Simulation summary

compound & space group & case & functional & remark & top zone-centre optical mode [1/cm] & experimental value \\
\hline
Cd2Zn3S3Se2 & No. 44 & +3% biaxial strain in the (010) plane, other dimensions held & PBEsol & without LO-TO splitting & 285 & - \\
K2TeBr4I2 & No. 87 & - & PBEsol & without LO-TO splitting & 182 & - \\
Sn2Ge2STe3 & No. 160 & - & PBEsol & without LO-TO splitting & 200 & - \\
3R graphite (C) & - & at 3 GPa & optPBE-vdW & doubtful: the k-mesh, or the interpolation on it, may be too coarse; without LO-TO splitting & 1553 & C (diamond, Fd-3m) at ambient pressure: highest zone-centre phonon 1332.3 cm⁻¹ (triply degenerate, only first-order mode, Raman) \\
NbNiCu2 & No. 99 & - & r2SCAN & without LO-TO splitting & 258 & - \\
TaMoAuPt & No. 47 & on the lattice of TaMoRhPt & r2SCAN & without LO-TO splitting & 222 & - \\
W4SeTe7 & No. 8 & - & r²SCAN+rVV10 & without LO-TO splitting & 264 & - \\
K2H2Se & C2/c & on the lattice of K2H2Te & PBEsol+SOC & without LO-TO splitting & 4052 & - \\